{"compound": "gaseous CuCl(PEt3)", "method": "PBE0-D3(BJ)", "central-atom-to-ligand Cu-Cl distance [Å]": 2.081, "central-atom-to-ligand Cu-P distance [Å]": 2.146, "IAO atomic charge at the Cu centre [e]": 0.46, "Bader partial charge on the Cu centre [e]": 0.38}
{"compound": "rutile cell of 8 TiO2 formula units in which 2 La and 1 W occupy Ti sites", "system": "space group P1, fully optimized lattice, most stable atomic arrangement found", "method": "HSE06 on r²SCAN+rVV10 geometries", "remark": "not checked against measurements; the rutile cell is partly reconstructed", "theoretical band gap E_g [eV]": 4.29}
{"compound": "electron-impact fragmentation of InCl3(PH3) gas into the cation InCl2(PH3)⁺ and the atomic anion Cl⁻", "method": "PBE0-D3(BJ)//ωB97X-D3(BJ)", "remark": "not checked against measurements", "thermodynamic energy threshold E_thr at 0 K [eV]": 7.32}
{"compound": "interstitial H in non-crystalline In-Ga oxide of metal ratio In:Ga = 1:2", "system": "180-atom supercell, sample 5, E_F at the CBM, referenced to ½H2", "method": "DD-PBE0", "remark": "a learned potential made the glass; not checked against measurements; includes a lasting rearrangement of the glass", "formation energy of a hydroxyl with two nearby trapped electrons at the most stable site in charge state -1 [eV]": -0.31}
{"compound": "otherwise H-covered Ge(001)-2×1", "system": "reaction Cl* + H* → HCl(g) (recombinative desorption; both atoms leave one Ge atom) with both atoms from the first of two neighbouring top atoms that aren't dimerised (GeH-Cl and GeH-H), 2.56 nm² cell", "method": "transition-state theory on ωB97M-V//r²SCAN+rVV10 with a CCSD(T) cluster correction", "remark": "r2SCAN+rVV10 missed its lab check on barriers", "log10 of k in 1/s for the activated step at a temperature of 300 °C": -4.8, "log10 of k in 1/s for the activated step at a temperature of 400 °C": -2.0, "log10 of k in 1/s for the activated step at a temperature of 500 °C": 0.0}
{"compound": "CH3C* → CH2C* + H* on the Si-terminated NbSi2(10-12) surface", "method": "harmonic transition-state theory on rev-vdW-DF2", "remark": "this method missed its lab check on barriers; the barrier may be too low, as DFT didn't follow the whole path", "log10 k_f(200 °C) in s⁻¹": 5.6, "log10 k_f(300 °C) in s⁻¹": 6.8, "log10 k_f(400 °C) in s⁻¹": 7.7, "lg(k_rev/s⁻¹) at 300 °C, site-normalised, unit coverages": 6.4}
{"compound": "amorphous In-Ga-Zn-O (In:Ga:Zn = 2:1:3)", "system": "In atom (bonded to 6 O; 3.00 Å from the defect) at an O vacancy holding two H (charge +2; as one H on metal and a hydroxyl; the missing O was bonded to 1 In and 2 Zn; nearest metals Zn at 1.9 Å, In at 2.2 Å, Zn at 2.4 Å, In at 3.1 Å and Zn at 3.6 Å)", "method": "r2SCAN meta-GGA", "remark": "not checked against measurements; a learned potential made the glass; without the cell's charged background, about 0.2 eV higher per unit of positive charge; with the core hole its sign may differ", "initial-state In 1s binding energy relative to the average for indium in the defect-free film [eV]": 0.19, "In 1s binding energy shift in the initial-state approximation, relative to the same atom without the defect [eV]": 0.35}
{"compound": "isolated In atom dissolved in borosilicate glass (B/Si = 4/15)", "system": "defect charge +1, ensemble average over cells", "method": "r²SCAN+rVV10 on r²SCAN geometries", "remark": "not checked against measurements; the glass is a bond-switching model", "diffusion barrier for 10 Å of travel starting at the global-minimum site [eV]": 0.77}
{"compound": "ZrO2", "space_group": "Pca21", "system": "interstitial Zn", "method": "r2SCAN meta-GGA", "d_min(Zn–O), q = 0 [Å]": 1.97}
{"compound": "polar orthorhombic ZrO2 (space group 29) with cation-site Ca at 3.12% and compensating O vacancies on 1.56% of the O sublattice", "system": "(111) film, +3% biaxial strain, one Zr31CaO63 SQS", "method": "r²SCAN+rVV10", "remark": "not checked against measurements", "a lattice parameter [Å]": 5.333, "unit-cell parameter b [Å]": 5.130, "unit-cell parameter c [Å]": 5.144}
{"compound": "the gas-phase ion-pair formation e⁻ + CH2CHO → CHCHO⁺ (rearranged) + H⁻ + e⁻", "system": "parent molecule: vinoxy radical", "method": "ωB97M-V//ωB97X-D3(BJ)", "remark": "not checked against measurements", "thermodynamic energy threshold E_thr at 0 K [eV]": 10.27}
{"compound": "Rh(111) with adsorbed BF3", "method": "r²SCAN+rVV10//rev-vdW-DF2", "remark": "the same calculation in rev-vdW-DF2 missed its lab check on binding energies; the slab's lower magnetic state isn't used", "adsorption free energy in the harmonic approximation at 200 °C and 10 Pa [eV]": 0.70, "adsorption free energy in the harmonic approximation at 300 °C and 10 Pa [eV]": 0.90, "adsorption free energy in the harmonic approximation at 400 °C and 10 Pa [eV]": 1.09}
{"compound": "TiN", "space_group": "Fm-3m", "system": "palladium diffusion by exchange with a vacancy, substitutional on the N site, paired with V_N", "method": "r2SCAN meta-GGA", "Bader charge on Pd at the saddle point [e]": -1.20, "magnetic moment of Pd at the transition state [Bohr magnetons]": 0.0, "V_rel (saddle point) [Å^3]": 20.0, "closest Pd-Ti contact in the saddle-point configuration [Å]": 2.31, "closest Pd-N contact in the saddle-point configuration [Å]": 2.91}
{"compound": "amorphous In-Zn mixed oxide with a molar In-to-Zn ratio of 1:2", "system": "O atom (bonded to 3 In and 1 Zn; 3.10 Å from the defect) at an O vacancy (charge 0; the missing O was bonded to 4 In; nearest metals In at 1.7 Å, In at 1.8 Å, In at 2.5 Å, Zn at 2.9 Å and In at 2.9 Å)", "method": "HSE06 on r²SCAN geometries", "remark": "such values missed their lab check; a learned potential made the glass; includes a lasting rearrangement of the glass", "¹⁷O C_Q [MHz]": -2.21}
{"compound": "aqueous ligand substitution [TiF(OH)3(H2O)2] + HF → [TiF2(OH)2(H2O)2] + H2O", "method": "ωB97M-V/C-PCM//B3LYP-D4 with no outer waters", "remark": "not checked against measurements, and ωB97M-V/SMD's mean absolute error on binding constants is 8.1 log units", "log K at 25 °C": 10.0}
{"compound": "(0001)-oriented β-Si3N4 covered by OH and NH species at respective areal densities of 6.0 and 6.0 per nm²", "system": "etch step (*N)2(*NH)SiF + HF(g) + HF(g) → (*N)(*NH)SiF2 + *NH + HF(g) (HF breaking the Si-N back bond (to *N), with a second HF as the proton's relay), simulation box with 1.50 nm² in-plane area", "method": "r²SCAN+rVV10", "remark": "the surface is metastable, as it has a lower form", "r(Si–F) (newly formed bond, product) [Å]": 1.60, "r(N–H) (newly formed bond, product) [Å]": 1.02}
{"compound": "zinc- and zirconium-codoped wurtzite AlN, with 16.7% and 16.7% of cation sites occupied, respectively", "system": "(0001) thin film under 0% biaxial strain, one quasirandom Al32Zn8Zr8N48 supercell, monodomain state", "method": "r²SCAN+rVV10", "remark": "this method missed its lab check", "piezoelectric modulus d33,f of a laterally clamped film along the surface normal [pm/V]": 7.85}
{"compound": "polar orthorhombic (Pca21) ZrO2 with Yb on 12.5% of the cation sites and compensating vacancies on 3.12% of the O sites", "system": "stress-free, one quasi-random Zr28Yb4O62 cell, single domain, axis 1 the long one and 3 along the polarization as counted from fluorite", "method": "GGA-PBEsol", "remark": "not checked against measurements", "stiffness tensor element c11 [GPa]": 323, "stiffness tensor element c22 [GPa]": 372, "stiffness tensor element c33 [GPa]": 362, "stiffness tensor element c23 [GPa]": 131, "stiffness tensor element c13 [GPa]": 105, "stiffness tensor element c12 [GPa]": 139}
{"compound": "HF-assisted B–F bond hydrolysis in aqueous [B(OH)3-F]⁻", "system": "3 further explicit waters, etchant at 1 mol/L, an alternative to the lowest path found, dissociative path", "method": "ωB97M-V/C-PCM//B3LYP-D4", "remark": "this method missed its lab check", "ΔG‡ at 25 °C (maximum rise in G from the reactants or any prior minimum) [kJ mol⁻¹]": 33.0}
{"compound": "Pb", "space_group": "Fm-3m", "system": "extrinsic-type stacking fault on the (111) plane", "method": "r2SCAN meta-GGA", "remark": "rough", "normal displacement across the fault (positive for expansion) [Å]": 0.03}
{"compound": "amorphous Al2O3 surface with an OH density of 7.2 nm⁻²", "system": "reaction O-H* + SiMe2(nBu)(NMe2) → O-SiMe2(nBu)* + HNMe2 (SiMe2(nBu)(NMe2) = butyl(dimethylamino)dimethylsilane), 2.22 nm² supercell, gas pressure 10 Pa", "method": "transition-state theory on rev-vdW-DF2//r²SCAN+rVV10", "remark": "this method missed its lab check on sticking probabilities; a lower path may exist; one patch of a glass that a learned potential made; the slab has a lower form", "log10(net TOF / s⁻¹) at 150 °C, without competing reactions": -2.8, "log10(net TOF / s⁻¹) at 250 °C, without competing reactions": -3.2, "log10(net TOF / s⁻¹) at 350 °C, without competing reactions": -3.4, "log10(net TOF / s⁻¹) at 450 °C, without competing reactions": -3.6}
{"compound": "otherwise H-passivated Si(001)-2×1 surface", "system": "reaction SiH3CH3(g) → SiH2CH3* + H* (dissociative adsorption; SiH2CH3 goes to the Ge atom and H to the Si atom) at the two atoms of one dimer (bare Si and bare Ge), slab model with a 2.36 nm² lateral cell", "method": "rev-vdW-DF2//r²SCAN+rVV10", "remark": "not checked against measurements", "adsorption energy prior to reaction, negative for binding [eV]": -0.48, "energy of reaction, from isolated reactants to product [eV]": -1.91}
{"compound": "bare RuAl(110)", "system": "Si atom (in F3Si; bonded to 3 F, and to Ru of the surface) of reacted SiF4 (split into F3Si (on Ru) and F (on Al and Ru)), coverage 1.00 per nm²", "method": "r²SCAN ΔSCF on r²SCAN+rVV10 geometries", "remark": "its lab check passed, but had no case like this; other products may be lower", "Si 2p3/2 XPS peak position on a Fermi-referenced binding-energy scale calibrated with one measured line [eV]": 101.35}
{"compound": "PbTi2C MAX phase", "method": "r²SCAN+SOC + Boltzmann transport", "remark": "the same calculation in r2SCAN missed its lab check", "electrical resistivity due to phonon scattering at 295 K, current along a [micro-ohm cm]": 15.9, "c-axis phonon-limited resistivity at 295 K [micro-ohm cm]": 102, "phonon-limited electrical resistivity at 295 K, averaged over directions [micro-ohm cm]": 22.1}
{"compound": "polar Pca2₁ phase of Hf0.5Zr0.5O2 with 3.12 cat.% Al and 3.12 cat.% Ta", "system": "0 GPa, Hf15Zr15AlTaO64 quasirandom supercell, single configuration", "method": "DFT-LDA", "⟨ε^S⟩, static relative permittivity": 23.1, "ε_a at fixed strain (static, long axis)": 20.1, "ε_22^S (static)": 25.3, "low-frequency dielectric constant along [001], the polar axis, at constant strain": 23.8}
{"compound": "bare (0001) face of cobalt", "system": "reaction Mo(NMe2)4 → C8H23MoN4* + H* (by C-H scission; Mo(NMe2)4 = tetrakis(dimethylamido)molybdenum), 0.84 nm² of surface per supercell", "method": "r²SCAN+rVV10", "remark": "this method missed its lab check on barriers; crowded by its periodic images", "activation energy E_a referenced to the adsorbed state [eV]": 0.69, "E_TS − E(separated reactants) [eV]": -2.24}
{"compound": "the gas-phase reaction NbBr5 → NbBr4 + Br", "method": "a collision-limit estimate on CCSD(T)//PBE0-D3(BJ) with Lindemann falloff", "remark": "not checked against measurements", "upper bound on the rate constant as log10(k/s⁻¹), 300 °C, 100 Pa N2": -2.4}
{"compound": "bare (110) face of tungsten", "system": "reaction [C5H7O2]* + Hf(MeCp)2Me(OMe) → Me* + [C5H7O2]Hf(MeCp)2(OMe)* (Hf(MeCp)2Me(OMe) = methoxo(methyl)bis(methylcyclopentadienyl)hafnium) at a full inhibitor layer of acetylacetone (enol) (bound by Hacac → C5H7O2* + ½ H2; 2.7 per nm²), 1.48 nm² of surface per supercell", "method": "r²SCAN+rVV10", "remark": "an unconfirmed saddle", "transition-state Hf–O distance (reacting atoms) [Å]": 2.89, "transition-state Hf–C distance (reacting atoms) [Å]": 2.90, "transition-state C–W distance (reacting atoms) [Å]": 2.38}
{"compound": "monoclinic Ga2O3", "system": "(V_O + N_O) complex, charge state -1, on 4-fold and 3-fold coordinated O sites, C1 symmetry", "method": "PBEsol at r²SCAN's lattice", "length of the shortest N–Ga bond at the defect center [Å]": 1.857}
{"compound": "AlN, layered hexagonal, buckling suppressed by constraint, Sc dopant on 41.7% of cation sites", "system": "lattice-matched in plane to wurtzite (0001), biaxially strained by +3%, one SQS supercell (Al28Sc20N48)", "method": "r2SCAN meta-GGA", "remark": "the same calculation in HSE06 missed its lab check", "theoretical band gap E_g (counting any defect levels) [eV]": 1.62}
{"compound": "6-atom iridium nucleus on the surface of monolayer MoTe2", "system": "no chemical reaction with the support", "method": "GGA-PBEsol", "remark": "the same calculation in r2SCAN+rVV10 missed its lab check; rests on an intact structure that is metastable against reacting with the surface; the flat form isn't level", "energy of the heaped or upright form less the flat-lying form [eV]": -1.17}
{"compound": "amorphous SiO2 with 2.1 OSiMe3 and 2.1 OH per nm²", "system": "etch step (*O)3Si(OH) + HCl(g) → (*O)2SiCl(OH) + *OH (HCl breaking the Si-O back bond), at the Si that starts bonded to O at 1.61, O at 1.61, O at 1.62 and O at 1.65 Å, whose 1.65 Å bond breaks, 1.45 nm² cell", "method": "transition-state theory on r²SCAN+rVV10", "remark": "this method missed its lab check on barriers; one patch of a glass that a learned potential made; one site of one small amorphous model; the reference surface relaxed to a lower form", "log10 of the elementary-step rate per free surface site in s⁻¹ from the gas at p = 1 Torr and T = 25 °C": -27.6, "log10 of the elementary-step rate per free surface site in s⁻¹ from the gas at p = 1 Torr and T = 250 °C": -14.8, "log10 of the elementary-step rate per free surface site in s⁻¹ from the gas at p = 1 Torr and T = 600 °C": -8.0, "common logarithm of the rate coefficient in s⁻¹ for crossing the barrier from the adsorbed state at 25 °C": -22.4, "common logarithm of the rate coefficient in s⁻¹ for crossing the barrier from the adsorbed state at 250 °C": -7.6, "common logarithm of the rate coefficient in s⁻¹ for crossing the barrier from the adsorbed state at 600 °C": 0.2}